1. Mg₂GeSiN₄ (I4̄, No. 82), pressure: 2.5 GPa: DFT (PBEsol) lowest zone-center optical phonon frequency (negative if imaginary) 267.9 cm^-1, average ε∞ 4.734, polarization-averaged long-wavelength refractive index 2.176, birefringence n∥ − n⊥ relative to the optic axis 0.085
2. InScAl₂Se₆ (Cm, No. 8): MACE-MPA-0+D3(BJ) (machine-learned potential) lowest zone-center optical phonon frequency (negative if imaginary) 39.55 cm^-1
3. Sb₄SeS₅ (P2₁/m, No. 11): DFT (PBEsol) lowest zone-center optical phonon frequency (negative if imaginary) 20.25 cm^-1
4. SbTaO₄ (Pmn2₁, No. 31): DFT (PBEsol) lowest zone-center optical phonon frequency (negative if imaginary) 33.64 cm^-1, average ε∞ 6.100, polarization-averaged long-wavelength refractive index 2.470; vs measured: SbTaO4 (stibiotantalite, Pna21): refractive index 2.46 (single crystal, at 589 nm, greatest principal value)
5. In₂GaAlSe₆ (R3, No. 146): SevenNet-l3i5 (machine-learned potential) lowest zone-center optical phonon frequency (negative if imaginary) 36.17 cm^-1
6. TaW3N4 (Pmm2): SevenNet-0 (machine-learned potential) lowest zone-center optical phonon frequency (negative if imaginary) -32.87 cm^-1
7. wurtzite indium mononitride (P6₃mc, No. 186): PBE+D3 lowest zone-center optical phonon frequency (negative if imaginary) 74.45 cm^-1
8. Mg₃Zn₃TeS₂Se₃ (P31m, No. 157): PET-OMat-S (machine-learned potential) lowest zone-center optical phonon frequency (negative if imaginary) 53.22 cm^-1
9. SnPBr (P3m1, No. 156): rVV10 lowest zone-center optical phonon frequency (negative if imaginary) 27.98 cm^-1
10. NiAgAl2 (R3m): PET-OMat-S (machine-learned potential) lowest zone-center optical phonon frequency (negative if imaginary) 78.22 cm^-1
11. YAlO3 (I4/mcm): DFT (PBE) lowest zone-center optical phonon frequency (negative if imaginary) -175.2 cm^-1
12. TiSi₂C₃ (P3m1, No. 156): PET-OMat-S (machine-learned potential) lowest zone-center optical phonon frequency (negative if imaginary) 64.95 cm^-1
13. ilmenite lithium metaniobate, pressure: 8 GPa: PET-OMAD-S (machine-learned potential) lowest zone-center optical phonon frequency (negative if imaginary) 172.5 cm^-1
14. BaCaRu₂O₆ (I4̄2m, No. 121): MACE-MPA-0 (machine-learned potential) lowest zone-center optical phonon frequency (negative if imaginary) -102.8 cm^-1
15. wurtzite cadmium monoxide (P6₃mc, No. 186): DFT (PBEsol) lowest zone-center optical phonon frequency (negative if imaginary) 53.98 cm^-1
16. moly disulfide, nanosheet: REBO (force field) lowest zone-center optical phonon frequency (negative if imaginary) 282.5 cm^-1
17. RuIrGeSi (P4mm), +1% biaxial strain in the (001) plane, other dimensions held: DFT (PBEsol) lowest zone-center optical phonon frequency (negative if imaginary) 44.98 cm^-1
18. GaInAs₂ (P3m1, No. 156), in the GaInP₂ lattice: DFT-LDA lowest zone-center optical phonon frequency (negative if imaginary) 14.68 cm^-1
19. Ta3NbRu4 (I4/mmm): MACE-MPA-0 (machine-learned potential) lowest zone-center optical phonon frequency (negative if imaginary) 67.60 cm^-1
20. zircon-type YAsO4 (I41/amd), +0.8% uniaxial strain along [100]: DFT (PBE) lowest zone-center optical phonon frequency (negative if imaginary) 100.4 cm^-1, average ε∞ 3.588, polarization-averaged long-wavelength refractive index 1.894
21. LuScO3 (P3m1): LAK lowest zone-center optical phonon frequency (negative if imaginary) 161.6 cm^-1
22. Hf₂Ag (I4/mmm, No. 139), -1.5% equibiaxial strain in (001): DFT (PBEsol) (remark: doubtful: differences from other cells or methods may come from unequal k-meshes, smearings or other settings) lowest zone-center optical phonon frequency (negative if imaginary) 108.4 cm^-1
23. HgPbSTe (P3m1, No. 156): MACE-MPA-0 (machine-learned potential) lowest zone-center optical phonon frequency (negative if imaginary) 29.75 cm^-1
24. Sc₂AgCu (P4mm, No. 99): DFT (PBEsol) lowest zone-center optical phonon frequency (negative if imaginary) 120.0 cm^-1